TiLi2N2 in P-3m1 / r²SCAN / mass per unit volume: 3.41 g/cm³ / energy above the lowest-energy combination of other phases: 23 meV/atom / E_coh: 4.71 eV/atom
kesterite SnBeCu2Se4 / r²SCAN / mass per unit volume: 5.50 g/cm³ / energy above the lowest-energy combination of other phases: 19 meV/atom / E_coh: 3.60 eV/atom
Zn3BeS4 in I-42m / r²SCAN / mass per unit volume: 3.81 g/cm³ / energy above the lowest-energy combination of other phases: 12 meV/atom / E_coh: 3.53 eV/atom
MnAg3F7 in P4/mnc / r2SCAN+rVV10 / mass per unit volume: 5.88 g/cm³ / energy above the lowest-energy combination of other phases: 15 meV/atom / E_coh: 3.64 eV/atom